orthorhombic Ti₆Ru₅Ir in Immm, (001) facet, t_film = 12.9 Å
functional: optB88-vdW
work function: 4.17 eV